crystal  symmetry  case  theory  N(E) within ~0.4 eV of E_F [states/eV per atom]
Pd₆AuSb₂  C2/m  neutral Sb vacancy (V(Sb)), cell size N_atoms = 36  PBEsol  0.495
CaPd₄Al₆  P6̄m2  neutral Pd on the Al site (Pd(Al)) (12-fold site), cell size N_atoms = 33  r²SCAN  0.359